Calculated properties

Within RPBE//rev-vdW-DF2, adsorbed NH₂ on Ru(10-15) (cyclopentadienyl precoverage 1.8 nm⁻²) (1.69 nm² cell) (remark: the same calculation in rev-vdW-DF2 missed its lab check on clean surfaces; the clean surface's cell may differ in width) is found to have a change in E_ads with respect to the pristine surface (positive = less strongly bound) of 0.23 eV.

An O atom (neighbours Ga at 1.86 Å (which has 4 O), Ga at 1.87 Å (5 O), Ga at 1.91 Å (4 O); 3.06 Å from the defect) at an O vacancy (charge +2; the missing O was bonded to 2 Ga; nearest metals Ga at 1.9 Å, Ga at 2.7 Å, Ga at 2.8 Å, In at 2.8 Å and Ga at 3.1 Å) in amorphous InGaO_x (In/Ga = 1/2) (1 eV broadening, energy scale calibrated to ZnO's measured peak) was studied in r2SCAN with a full core hole (remark: not checked against measurements; a learned potential made the glass), where its cross section at the 1st of 2 maxima in the O K-edge NEXAFS spectrum equals 1.26 Mb and its peak absorption cross section at the oxygen K edge (2nd peak out of 2) equals 0.87 Mb.

The removal of one surface atom as SO(g) on MoS₂ monolayer after replacement of 2.9 S/nm² with 2 O per S (1.40 nm² cell) was studied in HSE06//r2SCAN+rVV10 (remark: not checked against measurements; a rebuilt layer, which a real surface needn't reach; an upper bound; this coverage is unstable against its neighbours, or a lower structure was missed), where its E_rem, lowest value among the sites found, any ligands sourced from the surface equals 1.55 eV.

Within r2SCAN on HSE06 geometries, the complex formed by Zn at the Al position and Ga at the Al position in alpha-aluminium oxide (space group No. 167) (charge +1, spin 1, about C1 symmetry, nucleus: Ga with 6 O at 1.88 to 2.08 Å, part of the defect, 4.92 Å from the atom with the most spin) (remark: HSE06, which gave the structure, may spread the hole too far) is found to have a ⁶⁹Ga nuclear quadrupole coupling eQV_zz/h of 13.2 MHz and a spin density integrated over the atom's Voronoi cell of -0.001 electrons.

Randomly placed Cl atoms on Si sites in NiSi (space group Pnma) (12.0 per 100 lattice sites, or 24% of the Si sites) was studied in r2SCAN on PBEsol geometries (remark: a cell changed shape, which a film might not allow), where its rough proportion of the projected density of states (PDOS) at the Fermi energy due to nickel equals 81 %, its rough proportion of the projected density of states (PDOS) at the Fermi energy due to silicon equals 12 % and its rough proportion of the projected density of states (PDOS) at the Fermi energy due to chlorine equals 7 %.

adsorbed CH₃CH₂OH on Rh(111) (cyclopentadienyl precoverage 1.9 nm⁻²) (1.57 nm² cell) was studied in optB88-vdW//rev-vdW-DF2 (remark: the same calculation in rev-vdW-DF2 missed its lab check on clean surfaces), where its E_ads (negative if bound) equals -0.72 eV.

Within r2SCAN, the F-O pair (both atoms off-center substitutionals on Ni sites) in nickel monoaluminide (NiAl) (space group No. 221) (CsCl type structure, 108-site supercell, 2.40 Å apart, on lattice sites 2.86 Å apart, sharing no host neighbours, F beside 2 Al, O beside 4 Al) (remark: not checked against measurements; may include binding to the vacancies beside the guests; the interaction reaches far, so further shells and periodic images may matter) is found to have a binding energy E_b (positive values indicate an attractive interaction) of 1.154 eV.

Within RPBE on rescaled PBEsol geometries, the [011]-oriented step edge on the (100) face of copper (Cu) (space group No. 225) (unreconstructed, one layer high) (remark: not checked against measurements; fitted to a few narrow terraces) is found to have a step-step interaction coefficient A (energy per unit length A/w², terrace width w) of 111 meV Å.

bare 2×2-reconstructed Si(111) containing adatoms and rest atoms, following iodine adsorption to 11.7 × 10¹⁴ cm⁻² (1.53 nm² cell) was studied in r2SCAN+rVV10 (remark: a rebuilt layer, which a real surface needn't reach), where its initial-state mean Bader charge of the surface silicon atoms that go on to bond 1 added I equals 0.03 e, its mean net atomic charge (Bader) after modification, surface Si with 1 added I neighbours equals 0.28 e, its average initial length of the Si–Si back bonds left unbroken by the modification, for surface Si atoms that bond to 1 added I equals 2.384 Å and its average backbond length to Si after the modification for surface Si bound to 1 of the added I (intact backbonds only) equals 2.390 Å.

An N atom (bonded to 2 C and Hf, and to Hf of the surface) of intact adsorbed Hf(NEtMe)4 on hydroxylated (-111) surface of monoclinic HfO₂ (2.3 terminal OH/nm², 2.3 bridging OH/nm², 2.3 H₂O/nm²) (coverage 0.76 per nm²) was studied in r2SCAN+rVV10 (remark: at best metastable, as a reacted form is lower; a bond of the surface opens), where its shortest N–C bond length equals 1.48 Å, its length of the longest nitrogen–carbon bond equals 1.50 Å, its bond distance R(N–Hf) equals 2.27 Å, its d(N–Hf_surf) equals 2.48 Å and its z − z(top heavy atom of the adsorbate-free surface) equals 0.6 Å.

Within LC-ωPBE, a Si dangling bond (backed by two Si and one Ge, a model of the Pb1 centre) near the interface of SiO2 on Si0.5Ge0.5(001) strained to Si (1.0 Å into the Si0.5Ge0.5 from interface 1, total charge 0, reaction: Si• + NH3 → Si-NH2 + H) (remark: one path at one site in one model; the bonds that change differ from those named; the released atom ends up bonded, not free; not checked against measurements) is found to have a ΔE_IS vs. DB⁰ + NH₃(g) of 0.08 eV and an apparent reaction barrier measured from the isolated neutral dangling bond and gaseous NH₃ of 1.96 eV.

Naᵢ diffusion in Ti₂AlC (space group No. 194) was studied in r2SCAN (remark: not checked against measurements), where its in-plane migration barrier, (001) plane equals 0.24 eV, its upper bound on the migration barrier for three-dimensional diffusion equals 7.45 eV and its solution energy at the highest saddle point, relative to bulk Na equals 3.73 eV.